Calculated properties

r2SCAN gives hexagonal Tc$_2$MoPH$_2$ [P$\bar{6}$m2] a volume per atom of 10.1 Å³ per atom.